At the PBE+U level, RbNiZn₃F₉ in P6̄c2 shows a net magnetization of 0.14 μ_B/atom.